Simulation summary

GGA-PBE gives ordered W<sub>0.5</sub>Mo<sub>0.5</sub>N (#164) ((0001) in-plane biaxial strain of -0.5%) an atomic volume of 10 Å³ per atom. GGA-PBE predicts that In<sub>2</sub>BAlN<sub>4</sub> (#6) has an atomic volume of 12 Å³ per atom. DFT-LDA predicts that GeSiO4 (Cmmm) has an atomic volume of 8 Å³ per atom. GGA-PBE predicts that In<sub>3</sub>AlSc<sub>2</sub>Y<sub>2</sub>N<sub>8</sub> (#3) has an atomic volume of 13 Å³ per atom. PET-OMat-S (machine-learned potential) predicts that NiFeB<sub>2</sub> (#38) (uniaxial strain ε = +0.75% along [100]) has an atomic volume of 8 Å³ per atom. GGA-PBEsol predicts that WTi<sub>2</sub>CN<sub>2</sub> (#156) has an atomic volume of 10 Å³ per atom. GGA-PBE gives Ba2ZrTiO6 (P4/mmm) (+1% biaxial strain in the (110) plane) an atomic volume of 14 Å³ per atom. LAK predicts that Al<sub>2</sub>InAs<sub>3</sub> (#156) has an atomic volume of 26 Å³ per atom.